[rev-vdW-DF2] adsorbed AlI on NiAl(110) (mixed Al/Ni termination, I precoverage 3.2 nm⁻²), 0.94 nm² of surface per periodic cell: smallest bond length between Al of the adsorbate and Ni of the surface = 2.34 Å, shortest bond between an Al atom of the adsorbate and an Al atom of the surface = 2.79 Å, intra-adsorbate Al–I bond length = 2.49 Å